aqueous cleavage of the Si-O bond of Si(OH)2-O in the ring Si(OH)2O(SiH2O)3 (a cluster model of SiO2) by HF with H3PO4, associative mechanism, 3 additional explicit waters, preformed etchant complex at 1 mol/L by LC-ωPBE-D3(BJ)/SMD//B3LYP-D4 (remark: this method missed its lab check) => Gibbs energy of activation at 25 °C taken as the largest increase from the reactants or any preceding minimum 58.0 kJ mol⁻¹, log10 of the Eyring rate constant per bond (s⁻¹) at 25 °C and 1 M preassociated etchant 2.6